Simulation summary

Q: What does r²SCAN+SOC give for CaFe2Ga (Pmma)?
A: The magnetic anisotropy constant is 0.34 MJ/m³, the magnetic anisotropy energy is 0.077 meV per magnetic atom, the magnetic anisotropy field is 1.2 T, the magnetic hardness parameter is 0.88 and the bound on the energy product is 111 kJ/m³.

Task: estimate the r²SCAN+SOC result for ZrMn6Si6 (P6/mmm).
Answer: magnetic anisotropy constant 0.090 MJ/m³ and magnetic anisotropy energy 0.016 meV per magnetic atom

Q: What does r²SCAN+SOC give for MgNb3Fe8 (R3m)?
A: The magnetic anisotropy constant is 0.16 MJ/m³, the magnetic anisotropy energy is 0.021 meV per magnetic atom, the magnetic anisotropy field is 0.37 T, the magnetic hardness parameter is 0.40 and the bound on the energy product is 222 kJ/m³.

Task: estimate the r²SCAN+SOC result for Mg2Co5PtB2 (P4/mbm).
Answer: magnetic anisotropy constant 6.56 MJ/m³, magnetic anisotropy energy 0.92 meV per magnetic atom, magnetic anisotropy field 37 T, magnetic hardness parameter 6.48 and bound on the energy product 39 kJ/m³

Task: estimate the r²SCAN+SOC result for CoNi14Ir (Amm2).
Answer: magnetic anisotropy constant 0.091 MJ/m³ and magnetic anisotropy energy 0.0066 meV per magnetic atom

Task: estimate the r²SCAN+SOC result for Fe3NiN (Cmcm).
Answer: magnetic anisotropy constant 0.21 MJ/m³, magnetic anisotropy energy 0.018 meV per magnetic atom, magnetic anisotropy field 0.27 T, magnetic hardness parameter 0.26 and bound on the energy product 372 kJ/m³

Task: estimate the r²SCAN+SOC result for Co2Ni5Pd4 (C2/m).
Answer: magnetic anisotropy constant 0.21 MJ/m³, magnetic anisotropy energy 0.025 meV per magnetic atom, magnetic anisotropy field 0.68 T, magnetic hardness parameter 0.66 and bound on the energy product 122 kJ/m³

Task: estimate the r²SCAN+SOC result for MnPt6In (Fm-3m).
Answer: magnetic anisotropy constant 1.02 MJ/m³ and magnetic anisotropy energy 0.80 meV per magnetic atom

Q: What does r²SCAN+SOC give for Co2Pd (P-3m1)?
A: The magnetic anisotropy constant is 0.27 MJ/m³, the magnetic anisotropy energy is 0.031 meV per magnetic atom, the magnetic anisotropy field is 0.53 T, the magnetic hardness parameter is 0.45 and the bound on the energy product is 318 kJ/m³.

Task: estimate the r²SCAN+SOC result for LaCo2In5 (Immm).
Answer: magnetic anisotropy constant 0.41 MJ/m³ and magnetic anisotropy energy 0.22 meV per magnetic atom

Task: estimate the r²SCAN+SOC result for LiGdPdSn (F-43m).
Answer: magnetic anisotropy constant -0.56 MJ/m³ and magnetic anisotropy energy -0.27 meV per magnetic atom

Task: estimate the r²SCAN+SOC result for VAlB4 (P6/mmm).
Answer: magnetic anisotropy constant 0.0037 MJ/m³ and magnetic anisotropy energy 0.0011 meV per magnetic atom

Q: What does r²SCAN+SOC give for NiTi2S4 (C2/m)?
A: The magnetic anisotropy constant is 0.034 MJ/m³ and the magnetic anisotropy energy is 0.024 meV per magnetic atom.

Task: estimate the r²SCAN+SOC result for Ti3NbCo (C2/m).
Answer: magnetic anisotropy constant 0.046 MJ/m³ and magnetic anisotropy energy 0.022 meV per magnetic atom

Task: estimate the r²SCAN+SOC result for Co3Ni4Pt2 (C2/m).
Answer: magnetic anisotropy constant 0.85 MJ/m³, magnetic anisotropy energy 0.081 meV per magnetic atom, magnetic anisotropy field 2.0 T, magnetic hardness parameter 0.99 and bound on the energy product 220 kJ/m³

Task: estimate the r²SCAN+SOC result for ZrTaFe2 (Fm-3m).
Answer: magnetic anisotropy constant 0.037 MJ/m³ and magnetic anisotropy energy 0.0070 meV per magnetic atom